| Formula | Symmetry | Method | Result |
|---|---|---|---|
| Ba2SrZn2Ga2 | #166 | r²SCAN+rVV10 | formation energy -0.36 eV/atom |
| Sr4Mg3Al | #123 | r2SCAN | colour CIELAB (L*) 82; colour CIELAB (a*) -5; colour CIELAB (b*) 2; colour CIELAB (C*) 5 |
| CrMnAs | #216 | r2SCAN | nearest neighbours (Cr–Mn) 2.52 Å; nearest neighbours (Mn–As) 2.52 Å |
| W2Rh9Cu | P4/mmm | r2SCAN | interband ε2 (0.5 eV) 62; interband ε2 (0.75 eV) 65; interband ε2 (1 eV) 72; interband ε2 (1.25 eV) 67; interband ε2 (1.5 eV) 58; interband ε2 (2 eV) 53 |
| Ag6RhCl12 | #148 | r²SCAN+rVV10 | formation energy -0.69 eV/atom |
| CaMgAu6 | #25 | r2SCAN | mean Bader charge (Ca) 1.41 e; mean Bader charge (Mg) 1.66 e; mean Bader charge (Au) -0.51 e |
| ordered ScPtSb0.5As0.5 | #6 | r2SCAN | distance to the next valence band 0.00 eV |
| Ba3Ce2O6 | #12 | r²SCAN+U | energy above hull 99 meV/atom; density 5.86 g/cm³ |